SevenNet-l3i5+D3(BJ) (machine-learned potential) run on SnGa2MgAs4 (#121) finished: bulk modulus = 56 GPa
r²SCAN run on Mn3Ti2Si (#194) finished: bulk modulus = 225 GPa